{"formula": "cesium hexafluoroiridate(IV)", "sg": "Fm-3m", "case": "+1% biaxial strain in the (111) plane", "xc": "r2SCAN", "a [Å]": 9.042, "density [g/cm³]": 5.140, "avg. NN distance r_NN [Å]": 2.233, "minimum first-shell distance around Cs [Å]": 3.190, "longest Cs–neighbour distance in the first coordination sphere [Å]": 3.231, "relative change in the (111) interplanar spacing [%]": -0.954}